When the 121Sb nuclear gamma resonance (NGR) spectrum of BiPd3Sb in C2/m, no. 12 is calculated with DFT (r2SCAN), the Sb Mössbauer shift δ (w.r.t. InSb) is 0.20 mm/s, the Sb quadrupole coupling constant is 7.65 mm/s, the Sb-site Vzz is -17.5 ×10²¹ V/m² and the EFG asymmetry parameter η at the Sb site is 0.06.
When CaV2Al20 in Fd-3m is calculated with DFT (r2SCAN), the plasma energy is 2.71 eV, the rms electron group velocity at EF is 3.83 ×10⁵ m/s and the product of electrical resistivity ρ and carrier mean free path λ is 28.5 ×10⁻¹⁶ Ω m².
When Th2Ni17-type Fe17Lu2 is calculated with DFT (r2SCAN), the V/N is 13.5 Å³/atom.
We ran r²SCAN+rVV10 on HgBiAs in R3m and found that its density of states at the Fermi energy including spin-orbit interaction is 0.19 per eV per atom.